Simulation summary

Calculations on Ca3Ag8In (R3m) with DFT (r2SCAN) yield a nearest-neighbour spacing d(Ag–Ag) of 2.79 Å, a d_NN(Ca–Ag) of 3.19 Å and a d_NN(Ag–In) of 3.24 Å.
Calculations on Cr3CoIr12 (P4/mmm) with DFT (r2SCAN) yield a net magnetization of 0.10 μB/atom.
Calculations on CsRbSiSeS2 (C2/m) with r2SCAN+rVV10 shifted to the HSE06 gap yield a n(0) of 1.93, a clamped-ion dielectric permittivity ε(∞) of 3.73, a refractive index at 589 nm of 1.99, a Δn(λ → ∞) of 0.118, a 589 nm birefringence of 0.143 and a V-number of 22.
Calculations on Tl2NpF6 (Cmcm) with r2SCAN+U yield a thallium electric field gradient (V_zz) of -2.11 ×10²¹ V/m² and a quadrupole asymmetry parameter for thallium of 0.58.
With DFT (r2SCAN), we obtain for IrPdZn4 (C2/m) a N(E_F) including spin-orbit coupling of 0.32 per eV per atom.
With r2SCAN+rVV10, we obtain for NaCa2PuTe4 (P2/m) an energy above the hull (EAH) of 26 meV/atom, an E_coh of 4.03 eV atom⁻¹, a ρ_calc of 5.57 g/cm3 and a formation enthalpy with spin-orbit coupling of -1.603 eV atom⁻¹.
Calculations on BaZn4Sn3 (P4/mmm) with DFT (r2SCAN) yield a magnitude of the Zn quadrupole coupling constant of 6.36 MHz and a highest-frequency Zn NQR line of 1.82 MHz.
Calculations on Mg4IrPdSi2 (P-6m2) with DFT (r2SCAN) yield a C_abs/V of a small sphere in water (400–700 nm) of 16 μm²/μm³ and a C_abs/V of a small sphere in water (700–1350 nm) of 6.1 μm²/μm³.
With r2SCAN+rVV10, we obtain for CsTaS3 (P6_3mc) an energy spacing of the two uppermost valence bands of 0.46 eV.
With DFT (r2SCAN), we obtain for Hf3RuGa3 (Cmcm) an electron occupation of the 5d subshell per hafnium atom of 3.0, a Hf 5d-band center vs. E_F (occupied states) of -2.12 eV, an electron occupation of the 4d subshell per ruthenium atom of 7.3, a Ru 4d-band center vs. E_F (occupied states) of -2.61 eV, an electron occupation of the 4s subshell per gallium atom of 1.0 and a Ga 4s-band center vs. E_F (occupied states) of -7.32 eV.
Calculations on MnFeCo4Ga2 (R-3m) with DFT (r2SCAN) yield a manganese site moment of 3.07 μ_B, an iron site moment of 2.91 μ_B and a gallium site moment of -0.07 μ_B.
With DFT (r2SCAN), we obtain for La3Ni2Ga4 (C2/m) an average Bader charge of La of 1.39 e, an average Bader charge of Ni of -0.79 e and an average Bader charge of Ga of -0.65 e.
With r2SCAN shifted to the HSE06 gap, we obtain for BaCu(CO3)2 (P-1) a n(0) of 1.69, a clamped-ion dielectric permittivity ε(∞) of 2.84, a refractive index at 589 nm of 1.71, a Δn(λ → ∞) of 0.221, a 589 nm birefringence of 0.246 and a V-number of 36.
Calculations on ordered CaZn2In1.5Al0.5 (P-4m2) with DFT (r2SCAN) yield an ε_2^inter(0.5 eV) of 24, an ε_2^inter(0.75 eV) of 22, an ε_2^inter(1 eV) of 15, an ε_2^inter(1.25 eV) of 13, an ε_2^inter(1.5 eV) of 16 and an ε_2^inter(2 eV) of 27.
With DFT (r2SCAN), we obtain for Cu2SnS3 (Imm2) a second-order elastic constant C44 of 41.8 GPa, a second-order elastic constant C55 of 40.3 GPa and a second-order elastic constant C66 of 17.6 GPa.
Calculations on Sc2Po3 (C2/m) with r2SCAN+rVV10 yield a d_NN(Sc–Po) of 2.98 Å.
With r2SCAN shifted to the HSE06 gap, we obtain for Rb3ThF7 (Cm) a n(0) of 1.42, a clamped-ion dielectric permittivity ε(∞) of 2.02, a refractive index at 589 nm of 1.43, a Δn(λ → ∞) of 0.005, a 589 nm birefringence of 0.005 and a V-number of 90.
With r2SCAN+U+rVV10, we obtain for YAgMnCl6 (P-31c) a formation energy from the elements of -1.83 eV atom⁻¹.
Calculations on Eu(NH3)(BH4)2 (Pnma) with r2SCAN shifted to the HSE06 gap yield a n(0) of 1.66, a clamped-ion dielectric permittivity ε(∞) of 2.77, a refractive index at 589 nm of 1.69, a Δn(λ → ∞) of 0.007, a 589 nm birefringence of 0.011 and a V-number of 27.
Calculations on Pd2ZnAl (Fm-3m) with DFT (r2SCAN) yield a C_abs/V of a small sphere in water (400–700 nm) of 41 μm²/μm³ and a C_abs/V of a small sphere in water (700–1350 nm) of 1.2 μm²/μm³.
With DFT (r2SCAN), we obtain for CsZrBS4 (P2_1/m) a Bader volume averaged over Cs sites of 37.3 Å^3, a Bader volume averaged over Zr sites of 12.8 Å^3, a Bader volume averaged over B sites of 3.7 Å^3 and a Bader volume averaged over S sites of 27.4 Å^3.
Calculations on Ba5GaRu2O11 (Pnma) with DFT (r2SCAN) yield a V/N of 16.2 Å³/atom.
Calculations on CsV(C2O4)2·6H2O (C2/m) with r2SCAN+U+rVV10 yield an electron DOS mass m_de of 17 m_e, an effective density of states for electrons at T = 300 K of 1.7e+21 per cm³, an E(next same-spin CB) − E(lowest CB) of 0.78 eV, an exchange splitting between the conduction band minima of the two spin channels of 0.85 eV, a m_dh* of 18 m_e and a 300 K effective density of valence-band states N_V of 1.9e+21 per cm³.
With DFT (r2SCAN), we obtain for Hf2CuAg (P4mm) a V/N of 18.0 Å³/atom.